Compound; Case; Functional; Remark; Electronic reaction energy ΔEr [eV]; Free energy change of the reaction at 200 °C, 1 bar of each gas [eV]; Free energy change of the reaction at 300 °C, 1 bar of each gas [eV]; Free energy change of the reaction at 400 °C, 1 bar of each gas [eV]
the reaction WF6(g) + 3 CH3CH2OH(g) → W(s) + 3 CH3CHO(g) + 6 HF(g); -; RPBE//rev-vdW-DF2; this method missed its lab check, putting depositions too far uphill; 4.80; 0.87; 0.14; -0.59
reaction CoCp2(g) + 2 SiH2I2(g) → CoSi2(s) + 2/3 CpH(g) + 10/3 C2H2(g) + 5/3 H2(g) + 2 I2(g); -; rev-vdW-DF2; this method missed its lab check, putting depositions too far uphill; 7.55; 4.17; 3.54; 2.90
reaction MoI4(g) + 12 SiHCl3(g) → MoSi2(s) + 6 SiCl4(g) + 4 SiCl3I(g) + 6 H2(g); -; rev-vdW-DF2; this method missed its lab check, putting depositions too far uphill; -2.78; -3.68; -3.82; -3.96
reaction Rh(acac)3(g) + 9 N2H4(g) → Rh(s) + 6 CO(g) + 21/2 H2(g) + 9 N2(g) + 9 CH4(g); acac: acetylacetonate; r2SCAN+rVV10//rev-vdW-DF2; this method missed its lab check, putting depositions too far uphill; -0.76; -20.90; -24.26; -27.64
reaction Ir(C2H4)2(acac)(g) + 9/2 CH3OH(g) → Ir(s) + Hacac(g) + 9/2 HCHO(g) + 4 CH4(g); Hacac: acetylacetone (enol), acac: acetylacetonate; RPBE//rev-vdW-DF2; this method missed its lab check, putting depositions too far uphill; -0.69; -3.97; -4.52; -5.06
reaction Ni(Me-amd)2(g) + 2 Al(CH3)3(g) → NiAl(s) + Al(Me-amd)(CH3)2(g) + CH3NC(CH3)NCH2(g) + 1/2 H2(g) + 4 CH3(g); Me-amd: N,N'-dimethylacetamidinate; optB88-vdW//rev-vdW-DF2; this method missed its lab check, putting depositions too far uphill; 4.80; 2.12; 1.66; 1.20
reaction 21/5 Ti5Si3(s) + SiH3CH3(g) → 17/5 Ti5Si4(s) + 3 TiH2(s) + TiC(s); -; rev-vdW-DF2; not checked against measurements; -4.46; -3.33; -3.07; -2.80
reaction 6 Ni(s) + Si2H6(g) → 2 Ni3Si(s) + 3 H2(g); -; RPBE//rev-vdW-DF2; not checked against measurements; -3.56; -4.58; -4.77; -4.97
reaction Ru(PhEt)(chd)(g) + 5/2 CH3OH(g) → Ru(s) + 7 C2H4(g) + 5/2 CO(g); PhEt: ethylbenzene, chd: 1,3-cyclohexadiene; optB88-vdW//rev-vdW-DF2; this method missed its lab check, putting depositions too far uphill; 5.11; -0.33; -1.34; -2.33
reaction TiCl4(g) + 8 SiH2I2(g) → TiSi2(s) + 4 SiI4(g) + 2 SiCl2(g) + 8 H2(g); -; optB88-vdW//rev-vdW-DF2; this method missed its lab check, putting depositions too far uphill; 2.84; 0.42; -0.02; -0.47
reaction 0.1071 Mo5Si3(s) + SiH3Cl(g) → 0.5357 MoSi2(s) + 1/4 SiCl4(g) + 3/2 H2(g); -; RPBE//rev-vdW-DF2; not checked against measurements; -0.42; -0.73; -0.79; -0.84
reaction Ni(dmap)2(g) + 4 SiH3Cl(g) → NiSi2(s) + Hdmap(g) + CH3N(CH3)CH2C(CH3)O(g) + 2 SiH2Cl2(g) + 4 H2(g); Hdmap: 1-dimethylamino-2-propanol, dmap: 1-dimethylamino-2-propoxide; rev-vdW-DF2; this method missed its lab check, putting depositions too far uphill; -1.48; -3.70; -4.12; -4.54